Calculated properties

formula	space group	case	functional	remark	result
(100)-oriented cubic cadmium selenide surface	F-43m	Cd atom 1.48 Å below the topmost atom on the Se-terminated face of a relaxed 18.4 Å thick (1×1) slab, opposite face Cd-terminated, cleaved between planes 1.53 Å apart	r²SCAN	may depend on the slab's thickness	z − z_bulk (z along the outward surface normal) 0.06 Å; lateral atomic relaxation from the bulk-truncated position 0.00 Å; Bader charge 0.78 e; minimum Cd-Se distance 2.627 Å; site-resolved magnetic moment 0.01 μ_B
HfSe2	P-3m1	(0001) surface, 1T polytype, 18.6 Å slab, relaxed in the 1×1 cell, cut between atomic planes 3.10 Å apart, with Se outermost on both sides, for the outermost Se atom	r2SCAN+rVV10	-	z − z_bulk (z along the outward surface normal) 0.00 Å; lateral atomic relaxation from the bulk-truncated position 0.00 Å; Bader charge -1.02 e; minimum Se-Hf distance 2.667 Å
(11-20)-oriented trigonal silicon dioxide surface	P3121	α-quartz structure, 17.2 Å slab, relaxed in the 1×1 cell, a corrugated cut whose sides interlock by 1.41 Å, with O outermost on both sides, on one of the slab's two faces, for the O atom 0.79 Å below the outermost atom	r²SCAN	may depend on the slab's thickness; the slab may have begun to change phase, so it may depend on the thickness; the clean faces are a reconstruction, which may need heat to form	z − z_bulk (z along the outward surface normal) -0.15 Å; lateral atomic relaxation from the bulk-truncated position 0.89 Å; Bader charge -1.62 e; minimum O-Si distance 1.64 Å
(111)-oriented cubic boron arsenide surface	F-43m	As atom 0.42 Å below the topmost atom on the B-terminated face of a relaxed 19.3 Å thick (1×1) slab, opposite face As-terminated, cleaved between planes 2.07 Å apart	r²SCAN	may depend on the slab's thickness	z − z_bulk (z along the outward surface normal) 0.05 Å; lateral atomic relaxation from the bulk-truncated position 0.00 Å; Bader charge -0.25 e; minimum As-B distance 1.999 Å; site-resolved magnetic moment 0.04 μ_B
(011)-oriented orthorhombic platinum silicide surface	Pnma	MnP prototype, axis order b < a < c, 15.4-Å slab, 1×1 relaxation cell, cleavage between planes spaced 1.03 Å, Si termination on both surfaces, Pt at a depth of 1.13 Å below the outermost atom	r²SCAN	in r2SCAN the structure is unstable, or nearly so, even before it's strained	z − z_bulk (z along the outward surface normal) -0.01 Å; lateral atomic relaxation from the bulk-truncated position 0.18 Å; Bader charge -1.04 e; minimum Pt-Si distance 2.42 Å
(0001)-oriented hexagonal niobium disilicide surface	P6222	C40-structured slab, 19.7 Å thick, geometry optimized in a 1×1 cell, split between planes separated by 2.19 Å, both faces ending in niobium and silicon, niobium atom 0.06 Å inward from the outermost atom	r²SCAN	r2SCAN probably overstates the clean faces' magnetism	z − z_bulk (z along the outward surface normal) -0.04 Å; lateral atomic relaxation from the bulk-truncated position 0.00 Å; Bader charge 0.80 e; minimum Nb-Si distance 2.551 Å
MgAl2O4	Fd-3m	(111) surface, spinel structure, 18.7 Å slab, relaxed in the 1×1 cell, a corrugated cut whose sides interlock by 0.65 Å, with Mg outermost on one side and O on the other, on the side cut with O outermost, for the O atom 2.40 Å below the outermost atom	r²SCAN	may depend on the slab's thickness	z − z_bulk (z along the outward surface normal) -0.05 Å; lateral atomic relaxation from the bulk-truncated position 0.03 Å; Bader charge -1.66 e; minimum O-Al distance 1.813 Å; site-resolved magnetic moment 0.00 μ_B
(100)-oriented orthorhombic hafnium disilicide surface	Cmcm	C49-type (c < a < b setting), 16.5 Å-thick slab, p(1×1) relaxation, cleavage splitting one atomic layer between both surfaces, terminations of 1 Hf + 1 Si and 1 Hf + 3 Si per cell, on the 1 Hf + 1 Si termination, Si at 0.68 Å depth below the topmost atom	r²SCAN	r2SCAN probably overstates the clean faces' magnetism	z − z_bulk (z along the outward surface normal) 1.16 Å; lateral atomic relaxation from the bulk-truncated position 2.30 Å; Bader charge -0.10 e; minimum Si-Si distance 2.387 Å; site-resolved magnetic moment 0.00 μ_B
cubic titanium mononitride	Fm-3m	open step along [11-2] on the Ti-ended (111) surface, step one layer high on the unreconstructed (375) vicinal surface (terrace width 7.4 Å), edge termination lowest in PBEsol energy at midway μ, least-coordinated atom Ti, 3-fold, N-rich by 1 atom per period relative to bulk and terrace stoichiometry, 4-fold-coordinated Ti (neighbours within 2.53 Å)	GGA-PBEsol	-	outward displacement from the bulk position normal to the vicinal surface -0.06 Å; average change from bulk in the lengths of bonds to neighboring atoms -2.3 %; occupied d-band center relative to the Fermi level -2.93 eV
NiSi2	-	open step along [11-2] on the (111) surface, fluorite structure, unreconstructed, terrace ending in a whole Si-Ni-Si layer, one layer high, from the vicinal (375) surface with terraces 9.5 Å wide, third lowest-energy edge termination in PBEsol at midway chemical potentials, whose least coordinated atom is Ni with 4 neighbours, with 1 fewer Si atom per period than the crystal and its terraces would have, mean over the Ni atoms with 7 neighbours within 2.80 Å	GGA-PBEsol	-	outward displacement from the bulk position normal to the vicinal surface -0.05 Å; average change from bulk in the lengths of bonds to neighboring atoms -0.8 %; occupied d-band center relative to the Fermi level -3.24 eV
Ni2Al3	P-3m1	(11-20) surface, D513 structure, 16.0 Å slab, relaxed in the 1×1 cell, cut between atomic planes 2.00 Å apart, with Ni and Al outermost on both sides, for the Ni atom 0.11 Å below the outermost atom	r²SCAN	-	z − z_bulk (z along the outward surface normal) -0.07 Å; lateral atomic relaxation from the bulk-truncated position 0.03 Å; Bader charge -2.31 e; minimum Ni-Al distance 2.357 Å
(11-20)-oriented hexagonal magnesium metal surface	P63/mmc	topmost Mg site, optimized 1×1 slab, 15.9 Å thick, cut between layers with spacing d = 1.59 Å	r²SCAN	-	z − z_bulk (z along the outward surface normal) -0.07 Å; lateral atomic relaxation from the bulk-truncated position 0.03 Å; minimum Mg-Mg distance 3.105 Å
(111)-oriented cubic magnesia surface	Fm-3m	17.0 Å slab, relaxed (1×1) cell, cleaved between planes 1.21 Å apart, O- and Mg-terminated faces, Mg atom 2.47 Å below the topmost atom of the Mg-terminated face	r²SCAN	may depend on the slab's thickness	z − z_bulk (z along the outward surface normal) -0.03 Å; lateral atomic relaxation from the bulk-truncated position 0.00 Å; Bader charge 1.67 e; minimum Mg-O distance 2.074 Å; site-resolved magnetic moment 0.00 μ_B
TiB2	P6/mmm	(11-20) surface, AlB2-type structure, 16.6 Å slab, relaxed in the 1×1 cell, cut between atomic planes 1.51 Å apart, with Ti and B outermost on both sides, for the B atom 0.04 Å below the outermost atom	r²SCAN	-	z − z_bulk (z along the outward surface normal) -0.03 Å; lateral atomic relaxation from the bulk-truncated position 0.03 Å; Bader charge -0.74 e; minimum B-B distance 1.68 Å
hexagonal cobalt	P63/mmc	step along [1-210] (that of faces tilted towards (10-10)) on the (10-11) surface, (40-43) vicinal slab, no reconstruction, step height 1 layer, terrace width 17.0 Å, short first interlayer spacing on the terrace, second-lowest-energy step-edge termination (PBEsol), minimum coordination number 6 at Co, evaluated at the Co site of coordination number 10 within 2.92 Å	GGA-PBEsol	-	outward displacement from the bulk position normal to the vicinal surface 0.09 Å; average change from bulk in the lengths of bonds to neighboring atoms 0.2 %; occupied d-band center relative to the Fermi level -2.12 eV; site-resolved magnetic moment 1.70 μ_B
(100)-oriented tetragonal vanadium trialuminide surface	I4/mmm	Strukturbericht D0_22, 16.8 Å slab, 1×1 in-plane cell, relaxed, cleavage plane in a 1.87 Å interlayer gap, V and Al in the top layer of both faces, Al at 0.11 Å below the outermost atom	r²SCAN	r2SCAN probably overstates the clean faces' magnetism	z − z_bulk (z along the outward surface normal) -0.02 Å; lateral atomic relaxation from the bulk-truncated position 0.00 Å; Bader charge 0.02 e; minimum Al-V distance 2.639 Å; site-resolved magnetic moment 0.04 μ_B